Calculated properties

Ca interstitial in amorphous SiOCN with an H content of 11%, charge q = +2, E_F − E_VBM = E_g/2, mean of the per-cell minimum-energy sites; r2SCAN+rVV10 on r2SCAN geometries (remark: not checked against measurements; the glass is a bond-switching model); dissolution energy relative to bulk Ca: -1.54 eV; E_sol (ref. free Ca atom): -3.77 eV
a-SiOₓ with x = 1.5 and one extra Co atom, charge q = +2, E_F − E_VBM = E_g/2, mean of the per-cell minimum-energy sites; PBEsol on r2SCAN geometries (remark: not checked against measurements; the glass is a bond-switching model; this method may prefer other sites); dissolution energy relative to bulk Co: 5.28 eV; E_sol (ref. free Co atom): -0.55 eV
amorphous MgAl2O4, one Kr atom, at one cell's lowest site, centred 0.26 Å from the nearest atom of the undisturbed glass, closest contact Kr to Mg 2.60 Å; rev-vdW-DF2 on r2SCAN+rVV10 geometries (remark: not checked against measurements; a learned potential made the glass; bonds of the glass change); solution energy (relative to the free gas, negative if bound): 3.07 eV
Ta2C (space group P-3m1), vanadium at the Ta position; RPBE on r2SCAN geometries (remark: not checked against measurements); solution energy of V relative to bulk V and bulk Ta: 0.49 eV